PET-OMAD-S (machine-learned potential) predicts that the (11-20) surface of CaSrF4 (R-3m) (5.9 Å film) has an E_surf of 0.62 J/m2.
DFT (LDA) gives the GaInSb₂(11-20) surface (No. 156) (4.4 Å thick film) an E_surf of 0.47 J/m2.
DFT (PBE) gives the (10-10) surface of Ta2V3Si (P63/mmc) (12.8 Å film) an E_surf of 2.73 J/m2.
DFT (r2SCAN) predicts that the NiAs-type NiS(11-20) surface (5.1 Å thick film) has an E_surf of 0.58 J/m2.
PET-MAD-S 1.6 (machine-learned potential) predicts that the SiC₂(11-20) surface (No. 164) (8.7 Å thick film) has an E_surf of 1.80 J/m2.
BLYP gives the Ru₂WZr₃Si₃(0 1 0) surface (No. 38) (5.9 Å thick film) (remark: doubtful: it includes the strain energy of another functional's geometry) an E_surf of 1.97 J/m2.
EAM (force field) gives the body-centered cubic Nb(0 0 1) surface (14.7 Å thick film) an E_surf of 2.36 J/m2. In experiments on Nb (Im-3m), the mean surface energy is 2.1 J/m² (high temperature, printed temperature unit doubtful).
DFT (PBE) gives the PtGe₂(0 1 0) surface (No. 58) (6.2 Å thick film) an E_surf of 1.01 J/m2.
DFT (PBEsol) predicts that the Co₃Fe₂(0 0 1) surface (No. 139) (14.2 Å thick film) (remark: doubtful: it includes the strain energy of another functional's geometry) has an E_surf of 2.75 J/m2.
PET-MAD-S 1.6 (machine-learned potential) gives the (100) surface of AgLiS (Cmcm) (6.8 Å film) an E_surf of 0.43 J/m2.
rev-vdW-DF2 gives the SnSrS₂(0 1 0) surface (No. 14) (17.5 Å thick film) (remark: doubtful: it includes the strain energy of another functional's geometry) an E_surf of 0.39 J/m2.
PET-OMAD-S+D3(BJ) (machine-learned potential) predicts that the NbAs₂(1 0 0) surface (No. 12) (12.3 Å thick film) has an E_surf of 2.20 J/m2.
CHGNet 0.3.0 (machine-learned potential) predicts that the NiRu(11-20) surface (No. 166) (6.5 Å thick film) has an E_surf of 1.88 J/m2.
DFT (r2SCAN) predicts that the ScMg₃(1 1 1) surface (No. 221) (7.8 Å thick film) (remark: doubtful: it includes the strain energy of another functional's geometry) has an E_surf of 0.95 J/m2.
DFT (r2SCAN) gives the Zn₂MgO₃(1 1 0) surface (No. 36) (9.7 Å thick film) an E_surf of 1.30 J/m2.
DFT (PBE) gives the InScN₂(1 1 0) surface (No. 123) (4.6 Å thick film) (remark: doubtful: it includes the strain energy of another functional's geometry) an E_surf of 0.81 J/m2.
DFT (r2SCAN) predicts that the MgC₂(0 0 1) surface (No. 139) (16.9 Å thick film) has an E_surf of 1.09 J/m2.
DFT (PBEsol) gives the In₂Sc₃N₅(1 1 0) surface (No. 139) (4.5 Å thick film) an E_surf of 1.08 J/m2.
MACE-MPA-0 (machine-learned potential) predicts that the (100) surface of PdNiGe (Pmn21) (5.8 Å film) has an E_surf of 1.30 J/m2.
DFT (PBEsol) predicts that the rutile SnO₂(1 0 0) surface (No. 136) (7.2 Å thick film) has an E_surf of 1.29 J/m2.
DFT (PBEsol) gives the CuPtO₂(1 1 0) surface (No. 53) (9.9 Å thick film) an E_surf of 1.37 J/m2.
PET-OMat-S (machine-learned potential) predicts that the (100) surface of CoNiSi4 (P4/nmm) (5.6 Å film) has an E_surf of 1.51 J/m2.
PBE+D3(BJ) predicts that the (110) surface of AgPAsI (Pmm2) (8.2 Å film) (remark: doubtful: it includes the strain energy of another functional's geometry) has an E_surf of 0.22 J/m2.
PBE+D3 predicts that the SnSiO₄(1 0 0) surface (No. 113) (6.8 Å thick film) (remark: doubtful: it includes the strain energy of another functional's geometry) has an E_surf of 1.11 J/m2.
PET-OMat-S (machine-learned potential) gives the MnCoP₂(0 1 0) surface (No. 31) (5.1 Å thick film) an E_surf of 2.19 J/m2.
PET-OMat-S (machine-learned potential) predicts that the Cu2Sb-type AlMnGe(0 0 1) surface (No. 129) (17.5 Å thick film) has an E_surf of 1.11 J/m2.
PET-OMAD-S (machine-learned potential) gives the fcc Pt(0 0 1) surface (9.9 Å thick film) an E_surf of 2.06 J/m2. Experimentally, Pt (Fm-3m) has a mean surface energy of 2.28 J/m² (at the melting point).
DFT (PBE) predicts that the Sn₂Li₅(0001) surface (No. 166) (19.8 Å thick film) has an E_surf of 0.70 J/m2.
MACE-MPA-0 (machine-learned potential) predicts that the NbYO₄(0 1 0) surface (No. 13) (10.8 Å thick film) (remark: doubtful: the result may have an error that comes from the set-up or the analysis) has an E_surf of 1.09 J/m2.
DFT (PBEsol) predicts that the MnCrTe₂(11-20) surface (No. 160) (4.4 Å thick film) (remark: doubtful: it includes the strain energy of another functional's geometry) has an E_surf of 0.34 J/m2.
PET-MAD-S 1.6 (machine-learned potential) gives the rock-salt ZrN(0 0 1) surface (No. 225) (18.2 Å thick film) an E_surf of 1.41 J/m2.
SevenNet-0 (machine-learned potential) gives the wurtzite CdTe(10-10) surface (8.1 Å thick film) an E_surf of 0.15 J/m2.